Computed values

a learned potential, on a structure that the potential relaxed and DFT didn't gives VFe10Al4Bi (P4/mmm) a volume by a learned potential, on a structure that it relaxed and DFT didn't of 13.23 Å³ per atom, a formation energy by a learned potential, on a structure that it relaxed and DFT didn't of 0.017 eV per atom and an energy above rivals by a learned potential, on a structure that it relaxed and DFT didn't of 231 meV per atom.

a learned potential, on a structure that the potential relaxed and DFT didn't gives Ti4GaO2 (R3m) a volume by a learned potential, on a structure that it relaxed and DFT didn't of 13.32 Å³ per atom, a formation energy by a learned potential, on a structure that it relaxed and DFT didn't of -1.549 eV per atom and an energy above rivals by a learned potential, on a structure that it relaxed and DFT didn't of 255 meV per atom.